Calculations on Cu3Fe4V6O24 (P1) with r2SCAN+U yield an elastic stiffness constant C44 of 39.3 GPa, an elastic stiffness constant C55 of 41.3 GPa, an elastic stiffness constant C66 of 44.4 GPa, an elastic stiffness constant C14 of -9.5 GPa, an elastic stiffness constant C15 of -15.8 GPa and an elastic stiffness constant C16 of -0.5 GPa. With HSE06, we obtain for Rb2NaCmF6 (I4/m) a calculated energy gap of 6.09 eV. Calculations on Ca5Al2 (R-3m) with r2SCAN yield an optical reflectivity R at 450 nm of 45 %, an optical reflectivity R at 550 nm of 55 %, an optical reflectivity R at 633 nm of 56 % and an optical reflectivity R at 650 nm of 58 %. With r2SCAN, we obtain for Na2Cr2O7 (P-1) a NN Cr–O separation of 1.60 angstrom and a NN Na–O separation of 2.34 angstrom.